DFT results

formula  symmetry  system  experiment  method  remark  result
tetragonal ordered Al<sub>0.5</sub>In<sub>0.5</sub>N  P-4m2, no. 115  -  -  PBEsol  -  bulk modulus 168 GPa
BiCaS<sub>2</sub>F  -  atomically thin sheet  -  r2SCAN  -  VBM depth below vacuum 5.10 eV
IrCu2Al3  Cmmm  (100) surface, 8.4 Å film  -  PBE  doubtful: it includes the strain energy of another functional's geometry  surface energy σ 1.11 J m⁻²
C54 TiSi<sub>2</sub>  -  (001)-oriented surface, film 4.2 angstroms in thickness  TiSi2 (Fddd): work function 3.95 eV  vdW-DF-cx  -  work function φ 4.14 eV
cubic Ge<sub>3</sub>N<sub>4</sub>  I-43d, no. 220  Sb<sub>Ge</sub> center, sublattice concentration 1/12  -  PBEsol  doubtful  substitutional energy 3.30 eV
monoclinic PtSn<sub>2</sub>VS<sub>8</sub>  P2, no. 3  atomically thin sheet, 1L  -  PBE+D3(BJ)  -  spin polarization around the Fermi energy 99.87 %; maximum local spin moment 0.985 μ_B
tetragonal SiSe<sub>2</sub>  I-42d, no. 122  (110)-oriented surface, film 6.0 angstroms in thickness  -  PBE  -  calculated minimum direct band gap 1.847 eV
NaCl-type SrO  -  (001)-oriented surface, film 13.0 angstroms in thickness  bulk SrO (Fm-3m): band gap 6.0 eV  HSE06  -  calculated E<sub>gap</sub> 3.42 eV